V_O in a-In-Ga-Mg-O (In:Ga:Mg = 1:1:1) (no. of sampled sites that can trap electrons: 24, Fermi level position: CBM) was studied in HSE06 (relaxed in HSE06) (remark: a learned potential made the glass; not checked against measurements), where its proportion of sites with a stable charge of 0 equals 92 % and its proportion of sites with a stable charge of +2 equals 8 %.